Calculated properties

amorphous In-Ga oxide (In:Ga = 1:1), Ga atom (bonded to 6 O; 2.48 Å from the defect) at interstitial H (charge -1; as a hydroxyl; nearest metals In at 2.4 Å, Ga at 2.5 Å, In at 2.5 Å, In at 2.7 Å and Ga at 3.0 Å)
functional: r2SCAN
remark: such values missed their lab check; a learned potential made the glass; metals trap two of the electrons, and in HSE06 such forms are almost never as stable as charge +1; includes a lasting rearrangement of the glass
quadrupole coupling C_Q of ⁷¹Ga: 6.4 MHz
field-gradient asymmetry η: 0.69

amorphous InGaZnO4 (cooled at 3 K/ps), Ga atom (bonded to 4 O at 1.80 to 1.90 Å) (the lower in coupling of 2 such), defect-free, quenched sample 1
functional: HSE06 on r²SCAN geometries
remark: such values missed their lab check; a learned potential made the glass
quadrupole coupling C_Q of ⁷¹Ga: 14.3 MHz

amorphous multicomponent oxide with In, Ga and Zn cations in a mole ratio of 1:3:2, Ga atom (bonded to 4 O at 1.82 to 1.89 Å) (the lower in coupling of 2 such), defect-free, melt-quenched sample 2
functional: r²SCAN with semicore states
remark: such values missed their lab check; a learned potential made the glass; the sign means little, as η is near 1
quadrupole coupling C_Q of ⁷¹Ga: 10.6 MHz

amorphous multicomponent oxide with In, Ga and Zn cations in a mole ratio of 2:1:1, Ga atom (bonded to 5 O; 3.93 Å from the defect) at an O vacancy (charge +2; the missing O was bonded to 3 In and 1 Zn; nearest metals In at 2.2 Å, In at 2.2 Å, In at 2.4 Å, Zn at 2.9 Å and In at 3.6 Å)
functional: HSE06 on r²SCAN geometries
remark: such values missed their lab check; a learned potential made the glass; includes a lasting rearrangement of the glass
quadrupole coupling C_Q of ⁷¹Ga: 12.4 MHz

non-crystalline In-Ga oxide of metal composition In:Ga = 1:2, Ga atom (bonded to 4 O at 1.84 to 1.89 Å), defect-free, melt-quenched sample 1
functional: LAK on r²SCAN geometries
remark: such values missed their lab check; a learned potential made the glass
quadrupole coupling C_Q of ⁷¹Ga: -19.0 MHz

amorphous In-Ga-Zn oxide (In:Ga:Zn = 1:3:6), Ga atom (bonded to 4 O; 3.15 Å from the defect) at an O vacancy holding one H (charge -1; as H on metal; the missing O was bonded to 1 In and 2 Zn; nearest metals Zn at 1.8 Å, In at 2.1 Å, Zn at 2.8 Å, Zn at 2.8 Å and Zn at 3.0 Å)
functional: LAK on r²SCAN geometries
remark: such values missed their lab check; a learned potential made the glass; it may ionize in a larger cell; metals trap two of the electrons, and in HSE06 such forms are almost never as stable as charge +1
quadrupole coupling C_Q of ⁷¹Ga: -8.6 MHz

non-crystalline Ga-Zn oxide of metal composition Ga:Zn = 1:5, Ga atom (bonded to 4 O; 2.31 Å from the defect) at an O vacancy holding two H (charge +2; as one H on metal and a hydroxyl; the missing O was bonded to 2 Ga and 1 Zn; nearest metals Ga at 1.4 Å, Zn at 1.9 Å, Ga at 2.3 Å, Zn at 3.6 Å and Zn at 3.6 Å)
functional: r2SCAN
remark: such values missed their lab check; a learned potential made the glass; includes a lasting rearrangement of the glass
quadrupole coupling C_Q of ⁷¹Ga: 25.3 MHz
field-gradient asymmetry η: 0.37

amorphous In-Ga oxide (In:Ga = 1:5), Ga atom (bonded to 5 O; 3.99 Å from the defect) at an O vacancy holding one H (charge +1; as H on metal; the missing O was bonded to 3 Ga; nearest metals Ga at 2.0 Å, Ga at 2.2 Å, Ga at 2.7 Å, Ga at 3.0 Å and Ga at 3.3 Å)
functional: HSE06 on r²SCAN geometries
remark: such values missed their lab check; a learned potential made the glass; includes a lasting rearrangement of the glass
quadrupole coupling C_Q of ⁷¹Ga: 27.3 MHz

amorphous multicomponent oxide with In, Ga and Zn cations in a mole ratio of 5:1:3, Ga atom (bonded to 4 O; 2.61 Å from the defect) at an O vacancy holding two H (charge 0; as two H on metals; the missing O was bonded to 3 In and 1 Ga; nearest metals Ga at 1.9 Å, In at 2.3 Å, In at 2.3 Å, In at 2.4 Å and In at 3.5 Å)
functional: HSE06 on r²SCAN geometries
remark: such values missed their lab check; a learned potential made the glass
quadrupole coupling C_Q of ⁷¹Ga: 15.8 MHz

amorphous Ga2O3, Ga atom (bonded to 5 O; 2.37 Å from the defect) at an O vacancy (charge +2; the missing O was bonded to 3 Ga; nearest metals Ga at 1.8 Å, Ga at 2.2 Å, Ga at 2.4 Å, Ga at 2.4 Å and Ga at 3.2 Å)
functional: HSE06 on r²SCAN geometries
remark: such values missed their lab check; a learned potential made the glass; includes a lasting rearrangement of the glass
quadrupole coupling C_Q of ⁷¹Ga: 24.0 MHz

amorphous multicomponent oxide with In, Ga and Zn cations in a mole ratio of 1:2:1, Ga atom (bonded to 4 O; to 5 O without the defect; 2.90 Å from the defect) at an O vacancy holding one H (charge -1; as H on metal; the missing O was bonded to 1 In and 2 Ga; nearest metals In at 1.6 Å, Ga at 1.7 Å, Ga at 2.0 Å, Zn at 3.4 Å and In at 3.8 Å)
functional: LAK on r²SCAN geometries
remark: such values missed their lab check; a learned potential made the glass; metals trap two of the electrons, and in HSE06 such forms are almost never as stable as charge +1
quadrupole coupling C_Q of ⁷¹Ga: -22.9 MHz

amorphous multicomponent oxide with In, Ga and Zn cations in a mole ratio of 1:1:4, Ga atom (bonded to 4 O; 3.64 Å from the defect) at an O vacancy holding two H (charge 0; as two H on metals; the missing O was bonded to 4 Zn; nearest metals Zn at 1.9 Å, Zn at 2.0 Å, Zn at 2.1 Å, Zn at 2.1 Å and Zn at 3.7 Å)
functional: HSE06 on r²SCAN geometries
remark: such values missed their lab check; a learned potential made the glass; includes a lasting rearrangement of the glass
quadrupole coupling C_Q of ⁷¹Ga: 22.9 MHz

non-crystalline Ga-Zn oxide of metal composition Ga:Zn = 1:1, Ga atom (bonded to 4 O at 1.83 to 1.87 Å) (the lower in coupling of 2 such), defect-free, melt-quenched sample 2
functional: r²SCAN with semicore states
remark: such values missed their lab check; a learned potential made the glass
quadrupole coupling C_Q of ⁷¹Ga: -14.6 MHz

amorphous Ga-Zn oxide (Ga:Zn = 5:1), Ga atom (bonded to 4 O at 1.80 to 1.98 Å), defect-free, quenched sample 2
functional: LAK on r²SCAN geometries
remark: such values missed their lab check; a learned potential made the glass; the sign means little, as η is near 1
quadrupole coupling C_Q of ⁷¹Ga: 24.9 MHz

non-crystalline Ga-Zn oxide of metal composition Ga:Zn = 2:1, Ga atom (bonded to 4 O; 3.40 Å from the defect) at interstitial H (charge +1; as a hydroxyl; nearest metals Ga at 2.4 Å, Zn at 2.5 Å, Zn at 2.5 Å, Ga at 2.7 Å and Ga at 2.8 Å)
functional: r2SCAN
remark: such values missed their lab check; a learned potential made the glass
quadrupole coupling C_Q of ⁷¹Ga: 11.7 MHz
field-gradient asymmetry η: 0.56

non-crystalline Ga-Zn oxide of metal composition Ga:Zn = 1:2, Ga atom (bonded to 4 O; 3.03 Å from the defect) at an O vacancy (charge +2; the missing O was bonded to 4 Zn; nearest metals Zn at 2.1 Å, Zn at 2.4 Å, Zn at 2.5 Å, Zn at 2.9 Å and Ga at 3.0 Å)
functional: r2SCAN
remark: such values missed their lab check; a learned potential made the glass; includes a lasting rearrangement of the glass
quadrupole coupling C_Q of ⁷¹Ga: 7.9 MHz
field-gradient asymmetry η: 0.84

amorphous In-Ga-Zn oxide (In:Ga:Zn = 2:2:1), Ga atom (bonded to 5 O at 1.87 to 1.98 Å), defect-free, quenched sample 2
functional: r²SCAN with semicore states
remark: such values missed their lab check; a learned potential made the glass
quadrupole coupling C_Q of ⁷¹Ga: -6.0 MHz

amorphous multicomponent oxide with In, Ga and Zn cations in a mole ratio of 1:4:1, Ga atom (neighbours O at 1.84, 1.85, 1.98 and 2.28 Å; H at 1.60 Å; nearest metal Ga at 3.03 Å; 1.6 Å from the defect) at an O vacancy holding one H (charge +1; as H on metal; the missing O was bonded to 3 Ga; nearest metals Ga at 1.8 Å, Ga at 2.0 Å, Ga at 2.2 Å, Ga at 3.1 Å and Zn at 3.1 Å)
functional: HSE06 on r²SCAN geometries
remark: such values missed their lab check; a learned potential made the glass
quadrupole coupling C_Q of ⁷¹Ga: -22.1 MHz
field-gradient asymmetry η: 0.84

amorphous In-Ga-Zn oxide (In:Ga:Zn = 3:1:2), Ga atom (bonded to 4 O; 3.05 Å from the defect) at interstitial H (charge -1; as H on metal; nearest metals Ga at 1.7 Å, In at 1.9 Å, Zn at 2.2 Å, Ga at 3.0 Å and In at 3.4 Å)
functional: HSE06 on r²SCAN geometries
remark: such values missed their lab check; a learned potential made the glass; the structure isn't a minimum in HSE06; usually not the lowest form at this charge
quadrupole coupling C_Q of ⁷¹Ga: 18.5 MHz

amorphous multicomponent oxide with In, Ga and Zn cations in a mole ratio of 4:1:1, Ga atom (bonded to 5 O; 3.86 Å from the defect) at interstitial H (charge +1; as a hydroxyl; nearest metals Zn at 2.5 Å, In at 2.6 Å, Ga at 2.6 Å, In at 2.7 Å and In at 3.0 Å)
functional: r2SCAN
remark: such values missed their lab check; a learned potential made the glass
quadrupole coupling C_Q of ⁷¹Ga: 15.0 MHz
field-gradient asymmetry η: 0.69